Simulation summary

## NaScBi2As2 (Pmm2)
PET-OMat-S (machine-learned potential) results
energy of formation: -0.39 eV/atom

## ZnCdSeTe (P3m1, no. 156)
PBE results
remark: doubtful: it includes the strain energy of another functional's geometry
energy of formation: -0.46 eV/atom

## Sn5Ge2Si5 (Pmm2)
PBEsol results
energy of formation: 0.12 eV/atom

## magnesium zinc oxide MgZnO₂ (P3m1, no. 156), P3m1 configuration, 17% heteroatomic pairs
MACE-MPA-0 (machine-learned potential) results
energy of formation: -2.17 eV/atom